W2RuAl (I4/mmm)
functional: r²SCAN
basal-plane ρλ: 7.840 10⁻¹⁶ Ω m²
c-axis resistivity–mean free path product: 12.22 10⁻¹⁶ Ω m²

ZrTiPt (I4mm)
functional: r²SCAN
basal-plane ρλ: 11.00 10⁻¹⁶ Ω m²
c-axis resistivity–mean free path product: 15.53 10⁻¹⁶ Ω m²

Au, -0.75% uniaxial strain along [111]
functional: WC
basal-plane ρλ: 8.402 10⁻¹⁶ Ω m²
c-axis resistivity–mean free path product: 8.466 10⁻¹⁶ Ω m²

Sc2SbTe (P-6m2)
functional: r²SCAN
basal-plane ρλ: 27.45 10⁻¹⁶ Ω m²
c-axis resistivity–mean free path product: 16.39 10⁻¹⁶ Ω m²

ZnZr3 (P-6m2)
functional: GGA-PBEsol
basal-plane ρλ: 10.96 10⁻¹⁶ Ω m²
c-axis resistivity–mean free path product: 20.10 10⁻¹⁶ Ω m²

SrPt2Cd3 (P6/mmm)
functional: GGA-PBEsol
basal-plane ρλ: 15.88 10⁻¹⁶ Ω m²
c-axis resistivity–mean free path product: 8.084 10⁻¹⁶ Ω m²
VRH Poisson's ratio: 0.328
longitudinal acoustic velocity (polycrystalline average): 3.601 km s⁻¹
transverse acoustic velocity vT in polycrystalline form: 1.822 km s⁻¹
Debye temperature (elastic): 219.0 K

Rh (P63/mmc), +2% biaxial strain in the (0001) plane
functional: r²SCAN
basal-plane ρλ: 4.309 10⁻¹⁶ Ω m²
c-axis resistivity–mean free path product: 3.721 10⁻¹⁶ Ω m²
strain-induced change in total energy: 18.35 meV atom⁻¹
avg. in-plane stress (+ = tension): 9.830 GPa

Zr2V3Ir (R-3m)
functional: GGA-PBEsol
basal-plane ρλ: 19.05 10⁻¹⁶ Ω m²
c-axis resistivity–mean free path product: 16.02 10⁻¹⁶ Ω m²
VRH Poisson's ratio: 0.338
longitudinal acoustic velocity (polycrystalline average): 5.594 km s⁻¹
transverse acoustic velocity vT in polycrystalline form: 2.768 km s⁻¹
Debye temperature (elastic): 366.4 K

ScAgSn (P-6m2)
functional: GGA-PBEsol
basal-plane ρλ: 18.58 10⁻¹⁶ Ω m²
c-axis resistivity–mean free path product: 10.93 10⁻¹⁶ Ω m²

CaMgYZn (P4mm)
functional: GGA-PBEsol
basal-plane ρλ: 16.89 10⁻¹⁶ Ω m²
c-axis resistivity–mean free path product: 17.63 10⁻¹⁶ Ω m²
VRH Poisson's ratio: 0.260
longitudinal acoustic velocity (polycrystalline average): 4.401 km s⁻¹
transverse acoustic velocity vT in polycrystalline form: 2.507 km s⁻¹
Debye temperature (elastic): 281.7 K

PdIn (P63/mmc)
functional: r²SCAN
basal-plane ρλ: 9.025 10⁻¹⁶ Ω m²
c-axis resistivity–mean free path product: 19.41 10⁻¹⁶ Ω m²

PtPd3 (P-6m2)
functional: GGA-PBEsol
basal-plane ρλ: 4.125 10⁻¹⁶ Ω m²
c-axis resistivity–mean free path product: 7.504 10⁻¹⁶ Ω m²
energy relative to the Pm-3m phase: 26.66 meV atom⁻¹

AgCu (R-3m), on the lattice of PtCu
functional: AM05
basal-plane ρλ: 7.239 10⁻¹⁶ Ω m²
c-axis resistivity–mean free path product: 7.589 10⁻¹⁶ Ω m²

ZrPtSi2 (R-3m)
functional: r²SCAN
basal-plane ρλ: 29.91 10⁻¹⁶ Ω m²
c-axis resistivity–mean free path product: 21.85 10⁻¹⁶ Ω m²

YZnNiGe2 (I-4m2)
functional: GGA-PBEsol
basal-plane ρλ: 19.49 10⁻¹⁶ Ω m²
c-axis resistivity–mean free path product: 25.49 10⁻¹⁶ Ω m²
VRH Poisson's ratio: 0.286
longitudinal acoustic velocity (polycrystalline average): 5.106 km s⁻¹
transverse acoustic velocity vT in polycrystalline form: 2.796 km s⁻¹
Debye temperature (elastic): 365.3 K

ordered Sr0.5Ca0.5 (R-3m), on the lattice of BaCa
functional: GGA-PBEsol
basal-plane ρλ: 18.41 10⁻¹⁶ Ω m²
c-axis resistivity–mean free path product: 18.17 10⁻¹⁶ Ω m²

BaAg2Sn (R-3m)
functional: r²SCAN
basal-plane ρλ: 18.66 10⁻¹⁶ Ω m²
c-axis resistivity–mean free path product: 64.30 10⁻¹⁶ Ω m²

Pt2MgGa (P4/mmm), on the lattice of Pt2AgGa
functional: GGA-PBEsol
basal-plane ρλ: 14.03 10⁻¹⁶ Ω m²
c-axis resistivity–mean free path product: 11.42 10⁻¹⁶ Ω m²

CoNiSi2 (P4mm)
functional: r²SCAN
basal-plane ρλ: 13.50 10⁻¹⁶ Ω m²
c-axis resistivity–mean free path product: 12.08 10⁻¹⁶ Ω m²

Ag, +3% biaxial strain in the (111) plane, other dimensions held
functional: r²SCAN
basal-plane ρλ: 8.894 10⁻¹⁶ Ω m²
c-axis resistivity–mean free path product: 8.661 10⁻¹⁶ Ω m²
strain-induced change in total energy: 20.14 meV atom⁻¹
avg. in-plane stress (+ = tension): 5.747 GPa

Ni2GaSb (P-6m2)
functional: GGA-PBEsol
basal-plane ρλ: 6.892 10⁻¹⁶ Ω m²
c-axis resistivity–mean free path product: 15.70 10⁻¹⁶ Ω m²

bcc Ta, +1.2% uniaxial strain along [111]
functional: r²SCAN+SOC
basal-plane ρλ: 4.403 10⁻¹⁶ Ω m²
c-axis resistivity–mean free path product: 4.367 10⁻¹⁶ Ω m²
strain-induced change in total energy: 1.605 meV atom⁻¹
applied uniaxial stress (σ > 0 for tension): 2.420 GPa

ZrHf2Mo (P4/mmm)
functional: r²SCAN
basal-plane ρλ: 5.730 10⁻¹⁶ Ω m²
c-axis resistivity–mean free path product: 13.92 10⁻¹⁶ Ω m²

InRh2Si (P4/mmm)
functional: r²SCAN
basal-plane ρλ: 16.89 10⁻¹⁶ Ω m²
c-axis resistivity–mean free path product: 12.25 10⁻¹⁶ Ω m²